Pt$_8$Ag (#162)
functional: r²SCAN
magnetization M: 0.00 μB/atom

Zr$_2$In$_2$Si$_3$Te (#11)
functional: r2SCAN+rVV10
magnetization M: 0.00 μB/atom

Ti$_3$V$_2$Si$_3$ (#193)
functional: GGA-PBEsol
magnetization M: 0.00 μB/atom

La$_2$MgHfO$_6$ (#148)
functional: r2SCAN+U
magnetization M: 0.00 μB/atom

Li$_2$Ni$_5$O$_6$ (#164)
functional: r2SCAN+U+rVV10
remark: the magnetic order is undecided
magnetization M: 0.00 μB/atom

MnPt$_4$Al$_3$ (#139)
functional: r²SCAN
magnetization M: 0.00 μB/atom

MgRh$_3$Ge$_2$ (#62)
functional: r²SCAN
magnetization M: 0.00 μB/atom

Ag4CuAl2F12 (P-1)
functional: r2SCAN+rVV10
remark: the magnetic order is undecided
magnetization M: 0.00 μB/atom

Nb$_4$O$_5$ (#137)
functional: r²SCAN
magnetization M: 0.00 μB/atom

Na$_2$ThIr$_4$Si$_4$ (#139)
functional: r²SCAN
remark: the magnetic order is undecided
magnetization M: 0.10 μB/atom

W$_5$TcAs$_{12}$ (#1)
functional: r²SCAN
magnetization M: 0.00 μB/atom

Y$_3$OsC (#63)
functional: GGA-PBEsol
magnetization M: 0.00 μB/atom

Y$_2$CuPaO$_6$ (#166)
functional: r²SCAN
magnetization M: 0.00 μB/atom

LiCrTe$_2$ (#166)
functional: r2SCAN+rVV10
magnetization M: 0.00 μB/atom

NaCu$_5$As$_2$S$_8$ (#6)
functional: r²SCAN
magnetization M: 0.00 μB/atom

Cs$_3$Mg$_2$ZnAs$_3$ (#59)
functional: HSE06+D3
magnetization M: 0.00 μB/atom

GaSi$_3$C$_3$N (#186)
functional: r²SCAN
magnetization M: 0.00 μB/atom

Y$_3$Pd$_4$ (#148)
functional: r²SCAN
magnetization M: 0.00 μB/atom

SrLaTl$_2$ (#123)
functional: r²SCAN
magnetization M: 0.00 μB/atom

HfNb2C3 (P-3m1)
functional: r²SCAN
magnetization M: 0.00 μB/atom

Li$_2$CoN (#12)
functional: r²SCAN
magnetization M: 0.00 μB/atom

Ag$_3$SbSe$_4$ (#121)
functional: r2SCAN+rVV10
magnetization M: 0.00 μB/atom

BiSc6Se4 (Cmcm)
functional: r²SCAN
magnetization M: 0.00 μB/atom

NaOH (#11)
functional: r2SCAN+rVV10
magnetization M: 0.00 μB/atom

AgTiO$_2$F (#140)
functional: r²SCAN
magnetization M: 0.00 μB/atom

CsNb$_3$O$_6$ (#8)
functional: r2SCAN+rVV10
remark: the magnetic order is undecided
magnetization M: 0.20 μB/atom

K6TeS2 (Immm)
functional: HSE
magnetization M: 0.00 μB/atom

Ce$_4$Tc$_7$Ge$_6$ (#229)
functional: GGA-PBEsol
magnetization M: 0.00 μB/atom

AgInZrF8 (P-1)
functional: HSE
magnetization M: 0.00 μB/atom

CaPbCdF6 (P3m1)
functional: r2SCAN+rVV10
magnetization M: 0.00 μB/atom

SrMgTe$_2$ (#140)
functional: r2SCAN+rVV10
magnetization M: 0.00 μB/atom

Sc$_6$Ge$_7$Br$_{14}$Cl$_{18}$ (#1)
functional: r2SCAN+rVV10
magnetization M: 0.00 μB/atom